crystal & functional & result \\
\hline
H-transfer step from adsorbed C2H2 to the Mo(321) surface, C2H2* → CHC* + H* & rev-vdW-DF2 & C-H distance in the transition state (breaking bond) 1.55 Å; magnitude of the transition state's imaginary frequency (rigid slab) 1006 cm-1; net Bader charge on the adsorbate in the transition state -1.46 e; zero-point correction to the forward barrier -0.17 eV \\
cyclo[C(CC)CHCHC(CH2)CHCH]* → cyclo[C(CC)CHCHC(CH)CHCH]* + H* on Ru(0001) & rev-vdW-DF2 & C-H distance in the transition state (breaking bond) 1.64 Å; magnitude of the transition state's imaginary frequency (rigid slab) 844 cm-1; net Bader charge on the adsorbate in the transition state -1.32 e; zero-point correction to the forward barrier -0.14 eV \\
reaction of adsorbed cyclo[CCH(O)CHCHCHCH2] with adsorbed O to adsorbed cyclo[CCH(O)CHCHCHCH] and OH on Rh(211) & rev-vdW-DF2 & C-H distance in the transition state (breaking bond) 1.30 Å; H-O distance in the transition state (forming bond) 1.41 Å; magnitude of the transition state's imaginary frequency (rigid slab) 1448 cm-1; net Bader charge on the adsorbate in the transition state -1.26 e; zero-point correction to the forward barrier -0.15 eV \\
H-transfer step from adsorbed CHCHCHCCCHO to the Ir(211) surface, CHCHCHCCCHO* → CCHCHCCCHO* + H* & rev-vdW-DF2 & C-H distance in the transition state (breaking bond) 1.52 Å; magnitude of the transition state's imaginary frequency (rigid slab) 808 cm-1; net Bader charge on the adsorbate in the transition state -0.73 e; zero-point correction to the forward barrier -0.16 eV \\